Computed values

Q: What does harmonic transition-state theory on optB88-vdW//rev-vdW-DF2 give for dissociation of adsorbed Si$_{2}$H$_{6}$ into SiH$_{3}$SiH$_{2}$* and H* on Si-terminated NbSi$_{2}$(10$\bar{1}$2) (remark: the same calculation in rev-vdW-DF2 missed its lab check on barriers; it probably has a faster way to split)?
A: The log10 of the rate constant of the forward reaction in s⁻¹ at 200 °C is 13.0, the log10 of the rate constant of the forward reaction in s⁻¹ at 300 °C is 13.1, the log10 of the rate constant of the forward reaction in s⁻¹ at 400 °C is 13.1, the log10 k$_{b}$ (s⁻¹ per site, unit coverages) at 300 °C is 7.2 and the log10 of the reactive uptake coefficient per gas-surface collision at T = 300 °C is 0.0.

Task: estimate the harmonic transition-state theory on optB88-vdW//rev-vdW-DF2 result for *MoO$_{2}$I$_{2}$ → *MoOI$_{2}$ + *O on Mo(110) predosed with boron to 23.2 atoms nm⁻² (1.12 nm² cell) (remark: the same calculation in rev-vdW-DF2 missed its lab check on clean surfaces' barriers; the path may rise further; only an estimate, as no saddle converged; may be too fast, as any rise to the separated fragments isn't counted).
Answer: log10 of the rate constant of the forward reaction in s⁻¹ at 200 °C 10.1, log10 of the rate constant of the forward reaction in s⁻¹ at 300 °C 10.4, log10 of the rate constant of the forward reaction in s⁻¹ at 400 °C 10.7 and log10 of the reactive uptake coefficient per gas-surface collision at T = 300 °C 0.0

Task: estimate the harmonic transition-state theory on rev-vdW-DF2 result for the reaction AlH(Cp)* → AlH* + (Cp)* on Al-terminated Al3Ti(110) (remark: this method missed its lab check on barriers; the saddle has no imaginary mode on a rigid slab).
Answer: log10 of the rate constant of the forward reaction in s⁻¹ at 200 °C 6.3, log10 of the rate constant of the forward reaction in s⁻¹ at 300 °C 7.5, log10 of the rate constant of the forward reaction in s⁻¹ at 400 °C 8.3 and log10 k$_{b}$ (s⁻¹ per site, unit coverages) at 300 °C 10.1

Task: estimate the harmonic transition-state theory on r2SCAN+rVV10//rev-vdW-DF2 result for SiH$_{2}$CH$_{2}$CHCH$_{2}$* → SiHCH$_{2}$CHCH$_{2}$* + H* on Co/Si-terminated CoSi$_{2}$(110) (remark: the same calculation in rev-vdW-DF2 missed its lab check on barriers).
Answer: log10 of the rate constant of the forward reaction in s⁻¹ at 200 °C 11.8, log10 of the rate constant of the forward reaction in s⁻¹ at 300 °C 12.1 and log10 of the rate constant of the forward reaction in s⁻¹ at 400 °C 12.3

Task: estimate the harmonic transition-state theory on rev-vdW-DF2 result for the reaction N(CH3)2* → CH3NCH2* + H* on Cu(111) (remark: this method missed its lab check on barriers).
Answer: log10 of the rate constant of the forward reaction in s⁻¹ at 200 °C 4.4, log10 of the rate constant of the forward reaction in s⁻¹ at 300 °C 6.0, log10 of the rate constant of the forward reaction in s⁻¹ at 400 °C 7.2 and log10 k$_{b}$ (s⁻¹ per site, unit coverages) at 300 °C 5.7

Task: estimate the harmonic transition-state theory on RPBE//rev-vdW-DF2 result for the splitting of SiF$_{3}$CH$_{3}$* into CH$_{3}$* and SiF$_{3}$* on the Mo$_{3}$Si(110) surface with silicon as the outermost layer (remark: DFT didn't follow the whole path; the reactant is unbound in this method, so this means little).
Answer: log10 of the rate constant of the forward reaction in s⁻¹ at 200 °C -4.5, log10 of the rate constant of the forward reaction in s⁻¹ at 300 °C -1.8 and log10 of the rate constant of the forward reaction in s⁻¹ at 400 °C 0.1

Task: estimate the harmonic transition-state theory on optB88-vdW//rev-vdW-DF2 result for the surface reaction CH$_{3}$C(CH$_{3}$)OH_ads → CH$_{3}$C(CH$_{2}$)OH_ads + H_ads on single-crystal Ni(111) (remark: the same calculation in rev-vdW-DF2 missed its lab check on barriers).
Answer: log10 of the rate constant of the forward reaction in s⁻¹ at 200 °C 7.2, log10 of the rate constant of the forward reaction in s⁻¹ at 300 °C 8.2, log10 of the rate constant of the forward reaction in s⁻¹ at 400 °C 9.0 and log10 k$_{b}$ (s⁻¹ per site, unit coverages) at 300 °C 4.8

Task: estimate the harmonic transition-state theory on RPBE//rev-vdW-DF2 result for the reaction Ru(tmm)(CO)* → Ru(tmm)* + CO* on Ru(0001) (tmm: trimethylenemethane).
Answer: log10 of the rate constant of the forward reaction in s⁻¹ at 200 °C 7.9, log10 of the rate constant of the forward reaction in s⁻¹ at 300 °C 8.8, log10 of the rate constant of the forward reaction in s⁻¹ at 400 °C 9.4 and log10 k$_{b}$ (s⁻¹ per site, unit coverages) at 300 °C 9.8

Task: estimate the harmonic transition-state theory on rev-vdW-DF2 result for the surface reaction CCHCHCHCHO_ads → CCHCHCHCO_ads + H_ads on single-crystal Rh(211) (remark: this method missed its lab check on barriers).
Answer: log10 of the rate constant of the forward reaction in s⁻¹ at 200 °C 8.6, log10 of the rate constant of the forward reaction in s⁻¹ at 300 °C 9.4, log10 of the rate constant of the forward reaction in s⁻¹ at 400 °C 10.0 and log10 k$_{b}$ (s⁻¹ per site, unit coverages) at 300 °C 5.6

Q: What does harmonic transition-state theory on RPBE//rev-vdW-DF2 give for bond cleavage in Mo(NH$_{2}$)Br$_{3}$* yielding Mo(NH$_{2}$)Br$_{2}$* and Br* on the Mo/N-terminated (001) facet of β-phase Mo$_{2}$N?
A: The log10 of the rate constant of the forward reaction in s⁻¹ at 200 °C is 7.8, the log10 of the rate constant of the forward reaction in s⁻¹ at 300 °C is 8.7, the log10 of the rate constant of the forward reaction in s⁻¹ at 400 °C is 9.3 and the log10 k$_{b}$ (s⁻¹ per site, unit coverages) at 300 °C is 10.1.

Q: What does harmonic transition-state theory on optB88-vdW//rev-vdW-DF2 give for the reaction Sc(CH3CH(CH2)CH3)Cl2* → Sc(CH3C(CH2)CH3)Cl2* + H* on Al/Sc-terminated Al3Sc(111) (remark: the same calculation in rev-vdW-DF2 missed its lab check on barriers; the barrier may be too low, as DFT didn't follow the whole path)?
A: The log10 of the rate constant of the forward reaction in s⁻¹ at 200 °C is 8.5, the log10 of the rate constant of the forward reaction in s⁻¹ at 300 °C is 9.3, the log10 of the rate constant of the forward reaction in s⁻¹ at 400 °C is 9.9 and the log10 k$_{b}$ (s⁻¹ per site, unit coverages) at 300 °C is 6.8.

Q: What does harmonic transition-state theory on r2SCAN+rVV10//rev-vdW-DF2 give for the formation of SiH$_{3}$SiH$_{2}$SiH$_{2}$* and HCl* from Si$_{3}$H$_{8}$* and Cl* on Si-terminated MoSi$_{2}$(10$\bar{1}$1) (hexagonal phase) (remark: the same calculation in rev-vdW-DF2 missed its lab check on barriers; a lower path, on which other bonds change too, may exist)?
A: The log10(k$_{f}$/s⁻¹) at 200 °C, per site at unit coverages is -6.0, the log10(k$_{f}$/s⁻¹) at 300 °C, per site at unit coverages is -2.8 and the log10(k$_{f}$/s⁻¹) at 400 °C, per site at unit coverages is -0.5.